| Compound | Space group | Method | Remark | Result |
|---|---|---|---|---|
| aluminum phosphate (AlPO$_{4}$) | P2$_{1}$/c | HSE06 | - | calculated least direct gap 7.64 eV |
| SrN | C2/m | r2SCAN | - | density 3.98 g/cm³; energy above competing phases -16 meV/atom |
| Al$_{2}$Se$_{5}$Sr$_{2}$ | C2/c | r2SCAN | - | net moment 0.0 μB per atom |
| Sc2MoMn6 | I41/amd | r2SCAN | - | net moment 0.0 μB per atom |
| MoO$_{4}$Ta | I4$_{1}$md | r2SCAN | - | energy of formation -2.5 eV per atom |
| F$_{2}$SeV | P$\bar{1}$ | r2SCAN+U+rVV10 | the magnetic order is undecided | net moment 0.0 μB per atom |
| AgBi$_{4}$Ga$_{3}$Mg | P$\bar{4}$3m | r2SCAN+rVV10 | - | density 7.10 g/cm³; energy above competing phases 149 meV/atom; cohesive energy 2.61 eV/atom; states at Fermi level 0.11 per eV per atom |
| CoIr(20$\bar{2}$1) surface | P6$_{3}$/mmc | r2SCAN | - | surface energy 2.5 J/m² |
| Ni$_{3}$O$_{5}$Si | R$\bar{3}$m | r2SCAN+U | - | volume 10 Å³ per atom |
| calcium selenite (CaSeO$_{3}$) | R3c | r2SCAN | - | energy of formation -2.0 eV per atom |
| Mg7Mn5V4O16 | P-4m2 | r2SCAN+U | - | volume 10 Å³ per atom |
| Fr2NiFeO4 | R-3 | r2SCAN+U | - | net moment 0.0 μB per atom |